Calculated properties

## amorphous ternary oxide containing gallium and zinc in a mole ratio of 1 to 1, Zn atom (bonded to 4 O; 3.58 Å from the defect) at interstitial H (charge -1; as a hydroxyl; nearest metals Zn at 2.6 Å, Ga at 2.6 Å, Zn at 2.7 Å, Zn at 2.8 Å and Ga at 2.9 Å)
LAK on r²SCAN geometries results
remark: such values missed their lab check; a learned potential made the glass; metals trap two of the electrons
zinc-67 quadrupolar coupling C_Q: 24.6 MHz